We ran r2SCAN on a film with its surfaces parallel to the (100) planes of B2CNi2Sc (thickness ≈ 8 Å, indices referred to the ordered cell, Co substituted for the outermost Ni) and found that its vacuum work function is 4.52 eV.
When the (101) surface of BaIr2As2 in I4/mmm (15.4 Å film) is calculated with HSEsol, the vacuum work function is 3.92 eV.
When a C3O2Ti6(110) slab in C2/m, no. 12 (thickness t = 13.0 Å) is calculated with PBEsol, the vacuum work function is 3.16 eV.
When a CrIr2(001) slab in Cmcm, no. 63 (thickness t = 10.6 Å) is calculated with HSE06, the vacuum work function is 5.17 eV.